Computed values

formula	theory	remark	lowest-barrier direction's hop activation energy [eV]
lone Ag adatom on 3% biaxially compressed Cu(111)	RPBE	not checked against measurements	0.026